Simulation summary

| Compound | Case | Functional | Remark | Quadrupole coupling C_Q of ¹⁷O [MHz] |
|---|---|---|---|---|
| a-InGaZnO$_{4}$ | O atom (bonded to 1 In and 2 Zn; 1.66 Å from the defect) at an O vacancy (charge +2; the missing O was bonded to 1 In, 1 Ga and 1 Zn; nearest metals In at 1.7 Å, Zn at 2.1 Å, Zn at 3.0 Å, Ga at 3.1 Å and Ga at 3.4 Å) | LAK on r2SCAN geometries | such values missed their lab check; a learned potential made the glass; includes a lasting rearrangement of the glass | -5.41 |